Simulation summary

an isolated slab with 4 metal-atom layers built from bulk Fm-3m HfO2 in the (111) orientation (bare slab, symmetry preserved) was studied in HSE06 on r²SCAN+rVV10 geometries (remark: not checked against measurements; keeps its phase only while its symmetry is held; the k-mesh can miss a band edge), where its χ (bulk CBM, two-surface average) equals 2.48 eV.

Within one-shot HSE06 on r²SCAN+rVV10 orbitals and geometries, a nonpolar o-phase (Pbcn) Hf0.5Zr0.5O2 (100) film with 6 layers of metal ions and vacuum on both sides (indices for lattice parameters 4.9, 5.7 and 5.2 Å, cation planes alternately Hf and Zr, ε_biaxial = +1.5%, pristine surfaces) (remark: not checked against measurements; the k-mesh can miss a band edge) is found to have a χ (bulk CBM, two-surface average) of 2.57 eV.

Within one-shot HSE06 on r²SCAN+rVV10 orbitals and geometries, a substrate-free ZrO2 film with a thickness of 8 cation layers, cut parallel to the (110) plane of the polar Pca21 crystal (polar axis along c, under +1.5% biaxial strain, clean surfaces) (remark: not checked against measurements; the k-mesh can miss a band edge) is found to have a χ (bulk CBM, two-surface average) of 1.29 eV.